Q: What does r2SCAN+D4 give for AlOBr [Pmmn]?
A: The magnetic moment per atom is 0.00 μB per atom.

Task: estimate the r2SCAN meta-GGA result for Sc2Mo3O12 [Pbcn].
Answer: static relative permittivity 8.9

Q: What does r2SCAN meta-GGA give for LuBe13 [Fm-3c]?
A: The ρ is 3.77 g/cm3, the E_hull (compound itself excluded from the hull) is -76 meV/atom, the atomization energy per atom is 4.03 eV atom⁻¹ and the total DOS at the Fermi energy is 0.17 per eV per atom.
When it is measured, the density is 3.681 g/cm³ (X-ray density).

Q: What does a learned potential, harmonic, on a structure that the potential relaxed and DFT didn't give for ZrVPO7 [R-3]?
A: The lowest Γ-point optical phonon frequency from a machine-learned potential (negative if imaginary) is 31 cm^-1, the highest Γ-point phonon frequency without LO-TO splitting (machine-learning potential) is 1248 cm^-1 and the highest phonon wavenumber calculated with a machine-learning force field is 1248 cm^-1.

Q: What does HSE06 hybrid DFT give for HgTh2N2S2 [P4_2/nmc]?
A: The calculated smallest valence-to-conduction band separation at the same k-point is 1.98 eV, the ρ is 8.71 g/cm3 and the E_hull (compound itself excluded from the hull) is 124 meV/atom.

Task: estimate the r2SCAN meta-GGA result for Ti2CuH2 [I4/mmm].
Answer: frequency of the highest optical mode at q = 0 neglecting LO–TO splitting 1353 cm^-1, lowest optical phonon frequency 158 cm^-1 and vibrational frequency of hydrogen moving in phase with its own copies 1248 cm^-1

Q: What does r2SCAN meta-GGA give for HfS2 [R-3m]?
A: The m_h* along the heaviest direction is 4.84 mₑ, the hole density-of-states effective mass is 1.83 mₑ, the VB1–VB2 splitting at the VBM is 0.00 eV and the minimum VB1–VB2 splitting over states near the VBM is 0.00 eV.

Q: What does r2SCAN meta-GGA give for HfMnAs [Pnma]?
A: The V/N is 15.9 A^3/atom.

Task: estimate the rev-vdW-DF2 result for Hg2Cd [I4/mmm].
Answer: E_form 0.01 eV atom⁻¹

Q: What does r2SCAN+rVV10 give for CsHgScSe3 [P2_1/m]?
A: The static relative permittivity is 17.1.

Q: What does r2SCAN meta-GGA give for YAl3C [Cmcm]?
A: The V/N is 17.2 A^3/atom.

Q: What does r2SCAN+rVV10 give for petedunnite (CaZnSi2O6) [C2/c]?
A: The magnetic moment per atom is 0.00 μB per atom.